First-principles data

Si(100)-(2×1):Cl with one Cl on each dimer atom, etch step (*Ge)(*Si)(*SiCl)SiCl + HCl(g) → (*Ge)(*Si)SiCl2 + *SiHCl (HCl breaking the Si-Si dimer bond; Ge in place of one of the site's Si neighbours), 1.18 nm² cell
functional: r2SCAN+rVV10
Si-Cl separation at the saddle point (bond formed in the reaction): 3.11 angstrom
Si-H separation at the saddle point (bond formed in the reaction): 1.75 angstrom
r(Cl-H) at the TS, bond broken: 1.81 angstrom
Si-Si distance at the transition state, a bond that the reaction breaks: 2.93 angstrom
lower bound on the magnitude of the transition-state imaginary frequency: 695 cm-1